DFT (r2SCAN) predicts that an additional lithium atom in the amorphous HfSiO4 matrix (charge state +1, averaged over cells) (remark: a learned potential made the glass) has a QTAIM charge of Li at the start of migration of 0.93 e, a total magnetic moment in the initial state of migration of 0.0 μB, a distance between Li and the closest neighboring atom in the initial configuration for migration of 1.97 Å and a strain energy of the amorphous host at the initial state of the hop of 0.45 eV. DFT (r2SCAN) predicts that Li on Ga's site next to S on O's site in β-Ga2O3 [C2/m] (charge +2, on the Ga site with 6 O at 1.94 to 2.07 Å and the O site with 4 Ga at 1.87 to 2.07 Å, atom: Li with 4 O at 1.78 to 2.12 Å, 1 S at 2.30 Å and 2 Ga at 2.58 Å, part of the defect) has a net Bader charge on Li in the ground state of 0.83 e.